a-GaZnO (Ga:Zn = 2:1), Zn atom (bonded to 4 O; 3.26 Å from the defect) at an O vacancy holding two H (charge 0; as two H on metals; the missing O was bonded to 3 Ga; nearest metals Ga at 1.8 Å, Ga at 2.1 Å, Ga at 2.2 Å, Zn at 3.4 Å and Ga at 3.5 Å) by r2SCAN (remark: such values missed their lab check; a learned potential made the glass) => quadrupole coupling C_Q of ⁶⁷Zn 13.6 MHz, field-gradient asymmetry η 0.20
Ho-doped monoclinic Hf₀.₅Zr₀.₅O₂ (P21/c) with Ho on 18.8% of cation sites and charge-compensating vacancies on 4.69% of O sites, cell and ions relaxed to zero stress, single Hf₁₃Zr₁₃Ho₆O₆₁ SQS cell by HSE06 on r2SCAN+rVV10 geometries (remark: not checked against measurements; the polar phase is strongly distorted; a more distorted form of the stress-free polar phase is lower; 4f levels left out) => highest filled level relative to the polar Pca21 phase's (aligned at the anions) -0.06 eV, lowest empty level relative to the polar Pca21 phase's (aligned at the anions) -0.14 eV